Calculations on a Si-centred dangling bond with C₃ back-bonds near the nitrogen-incorporated SiO2/4H-SiC polar-face interfaces (0.7 Å into the 4H-SiC from interface 1, the Si face, (0001), of 4H-SiC against nitrided SiO2, total charge 0, reaction: Si-F + H2O → Si-OH + HF) with r2SCAN+rVV10 + transition-state theory with a kT/h prefactor (remark: one path at one site in one model; an end point may not be fully relaxed; not checked against measurements) yield a log10 kr (s⁻¹, ZPE-corrected, T = 125 °C) of -5.1 and a log10 kr (s⁻¹, ZPE-corrected, T = 400 °C) of 2.5.